First-principles data

- Mo2Nb3ScN6 (space group #174): r2SCAN meta-GGA shear modulus 232 GPa, Young's modulus 562 GPa
- Al3In3SiS8 (space group #16), (110) facet: r2SCAN+rVV10 surface energy 0.3 J/m²
- CoMg6O7 (space group #148): HSE06 hybrid DFT (remark: without LO-TO splitting) highest zone-center phonon 570 cm⁻¹
- ZnCs2Te2 (space group #49): HSE06 hybrid DFT theoretical band gap 2.9 eV